First-principles data

BeK2RbCsAs2 (R3m, no. 160) by MACE-MPA-0 (machine-learned potential) => lowest optical phonon at the zone centre (negative if imaginary) 27.68 cm⁻¹